{"formula": "initially bare Cu(111), after adding 9.1 Cl per nm²", "case": "one impact of a neutral 50 eV Ar atom, incident along the normal, aimed at a point 0.1 Å from the middle of the widest gap between the top atoms, on a line that passes 0.09 Å from Cu 0.5 Å below the top and 1.39 Å from Cu 2.5 Å below the top, slab at 0 K", "xc": "PBEsol on r²SCAN geometries", "remark": "not checked against measurements; the pseudopotentials make the closest collision's repulsion too high; collision chains can meet their periodic images in this cell; one trajectory, not a mean", "lasting energy change (of the relaxed slab and whatever left it, at rest, over the untouched slab and the free projectile) [eV]": 4.10}
{"formula": "Si(100)-(2×1), with one Cl on each dimer atom", "case": "one impact of a neutral 50 eV Ar atom, incident at 55° from the normal, on a line that passes 1.76 Å from Cl 1.9 Å above the top and 0.50 Å from Cl 1.9 Å above the top, slab at 0 K", "xc": "r²SCAN+rVV10 on r²SCAN geometries", "remark": "not checked against measurements; one trajectory, not a mean", "lasting energy change (of the relaxed slab and whatever left it, at rest, over the untouched slab and the free projectile) [eV]": 4.93}
{"formula": "fluorinated monoclinic HfO2(-111) surface with 18.3 F atoms per nm²", "case": "one impact of a neutral 25 eV Ar atom, incident along the normal, aimed at a point 0.1 Å from the highest atom, which is F, on a line that passes 0.08 Å from F 1.8 Å above the top and 0.69 Å from Hf at the top, slab at 0 K", "xc": "RPBE on r²SCAN geometries", "remark": "not checked against measurements; one trajectory, not a mean", "lasting energy change (of the relaxed slab and whatever left it, at rest, over the untouched slab and the free projectile) [eV]": -0.29}
{"formula": "free monolayer of h-BN", "case": "one impact of a neutral 75 eV Ar atom, incident along the normal, aimed at a point 0.1 Å from the highest B atom, on a line that passes 0.10 Å from B at the top and 1.38 Å from N at the top, slab at 0 K", "xc": "RPBE on r²SCAN geometries", "remark": "not checked against measurements; one trajectory, not a mean", "lasting energy change (of the relaxed slab and whatever left it, at rest, over the untouched slab and the free projectile) [eV]": 15.60}